Calculated properties

InGaZnO$_4$ (IGZO) (space group P2/m, no. 10), defect pair of a native O interstitial and Al on the Ga site, with its cations ordered, net spin 1 μB at charge +1 and 0 μB at charge 0 by r²SCAN + one-dimensional multiphonon theory with HSE06 coupling (remark: one charge would lose its carrier to a band; from an extrapolated curve; other routes probably dominate; such values missed their lab check badly, and real capture can be far faster) → direct multiphonon capture cross-section at 300 K (electron capture at charge +1) 1.6e-22 cm²
4H-SiC (space group P63mc), F on C's site next to Sc on Si's site, 4H polytype, charge -1, spin 1/2, on the hexagonal site of Si and the quasi-cubic site of C, about Cs symmetry, nucleus: C with 4 Si at 1.84 to 1.90 Å, 3.55 Å from the atom with the most spin, mean of 2 alike by DD-PBE0 on HSE06 geometries → isotropic ¹³C hyperfine coupling a 10.3 MHz, axial ¹³C hyperfine coupling b (A∥ = a + 2b) 2.37 MHz, net spin on the atom (in its Voronoi cell) 0.024 electrons
gallium-doped Hf$_{0.75}$Zr$_{0.25}$O$_2$ in the polar Pca2_1 phase, Ga on 12.5% of cation sites with compensating V_O on 3.12% of O sites, stress-free, one quasi-random Hf21Zr7Ga4O62 cell, uniform polarization reversal with the polar and spacer layers swapping roles by HSE06 on r²SCAN+rVV10 geometries (remark: not checked against measurements) → switching barrier 62.8 meV per formula unit
(100) surface of HfF$_4$, top Hf atom (originally bonded to 6 F) carrying 2 CH3CN, 1.52 nm² cell by r²SCAN+rVV10 (remark: a state may be metastable) → Bader charge of the Hf atom 2.92 e, total Bader charge of the ligands 0.19 e, outward displacement of the Hf atom 0.12 Å, length of the Hf atom's shortest bond to the surface 2.08 Å, number of the Hf atom's remaining bonds to the surface 5